Simulation summary

At the DFT-HSE06 level, hafnium incorporated on the barium sublattice (HfBa) in tetragonal barium titanium oxide (remark: the perfect host is probably unstable at 0 K) shows a Hf–O nearest-neighbour bond length for charge +2 of 2.01 Å, a hafnium displacement from the lattice site in the +2 charge state of 0.87 Å, a Hf–O nearest-neighbour bond length for charge +1 of 2.01 Å and a hafnium displacement from the lattice site in the +1 charge state of 0.87 Å.
According to DFT-r2SCAN, Hf on Y's site in cubic Y2O3 (space group Ia-3) (on the 24d site with 6 O neighbours at a mean 2.28 Å) (remark: this charge state isn't settled) has a Hf–O nearest-neighbour bond length for charge -1 of 2.07 Å and a hafnium displacement from the lattice site in the -1 charge state of 0.44 Å.